Task: estimate the r2SCAN result for orthorhombic Zr3Ti5Au2Ag2 (Imm2).
Answer: E_f -0.22 eV/atom

Q: What does HSE06 give for orthorhombic ZnTa2O6(100) (Imm2) (8.4 Å thick film)?
A: The calculated smallest direct gap is 4.875 eV.
When bulk ZnTa2O6 (Pbcn) is measured, the band gap is 4.36 eV.

Task: estimate the PBEsol result for Cl substituting for O in GaPOS3 (P1) (16.7% Cl).
Answer: net μ_spin per cell 1 Bohr magnetons and largest local spin magnetic moment μ_spin 0.224 Bohr magnetons

Task: estimate the HSE06 result for monoclinic Li2In4Bi2Se3S (C2).
Answer: mixing enthalpy with respect to I-4m2 LiIn2BiSe2 and I-4m2 LiIn2BiS2 0.143 meV atom⁻¹

Task: estimate the OFR2 result for a neutral Ti vacancy in ZrTiAs2Te2 (Imm2) (30-atom cell, from the pure elements) (remark: doubtful: it includes the strain energy of another functional's geometry).
Answer: defect formation enthalpy ΔHf 4.28 eV

Q: What does WC give for α-CsReO4 (remark: doubtful: it includes the strain energy of another functional's geometry)?
A: The E_f is -1.93 eV/atom.
Experimentally, CsReO4 (Pnma) has a formation enthalpy of -1076 kJ/mol (298 K).

Task: estimate the r2SCAN+D3(BJ) result for an I(Te) center (site 3 of 4) in monoclinic InGa5Te4S2 (Cm) (12.5% I substitution).
Answer: a 17.42 Å, cell parameter along the b axis 4.033 Å, cell length c 10.45 Å, ⟨dNN⟩ (dopant site, 3-fold coordination) 2.887 Å and lattice volume change on a per-atom basis 1.833 %

Task: estimate the BEEF-vdW result for hexagonal ZrTi5(10-10) (P-62m) (17.7 Å thick film).
Answer: N(E) within ~0.2 eV of EF 1.365 states/eV per atom

Task: estimate the r2SCAN result for Fe substituting for Hf in 1T-HfTe2 (P-3m1) (1 in 9) (remark: doubtful: it includes the strain energy of another functional's geometry).
Answer: energy of substitution 3.40 eV

Q: What does PET-OMat-S (machine-learned potential) give for tetragonal Ru2CoAl2(001) (I4/mmm) (14.0 Å thick film)?
A: The surface formation energy is 1.24 J/m2.

Q: What does r2SCAN give for a (001) film of Pt5Ni4 (thickness ≈ 8 Å, indexed as {210} in the underlying cubic cell, Au substituted for the outermost Ni)?
A: The N(E) within ~0.2 eV of EF is 0.936 states/eV per atom, the spin polarisation near the Fermi level is -41.23 % and the largest local spin magnetic moment μ_spin is 0.932 Bohr magnetons.

Task: estimate the PBEsol result for cubic V(001) (Im-3m) (8.9 Å thick film).
Answer: average nearest-neighbor distance ⟨dNN⟩ 2.494 Å, film thickness (nucleus to nucleus) 7.066 Å and minimum interatomic distance 2.465 Å